DFT results

| Formula | Case | Theory | Remark | log₁₀ of the uptake-rate ratio of TiN(100) to SiO<sub>2</sub> at 150 °C | log₁₀ of the uptake-rate ratio of TiN(100) to SiO<sub>2</sub> at 250 °C | log₁₀ of the uptake-rate ratio of TiN(100) to SiO<sub>2</sub> at 350 °C |
|---|---|---|---|---|---|---|
| bare TiN(100) vs. amorphous SiO<sub>2</sub> (4.1 OH nm⁻²) | initial uptake of trihydrido(trimethylamine)aluminium with no inhibitor, P<sub>prec</sub> = 10 Pa | transition-state theory on r²SCAN+rVV10 (no better than guessing on published processes) | this method missed its lab check on sticking probabilities; first steps on ideal surfaces, not a film's selectivity; one patch of a glass that a learned potential made; the slab has a lower form; this approach missed its lab check on selectivity; uptake on TiN(100) may be too high | 0.0 | 0.0 | -0.2 |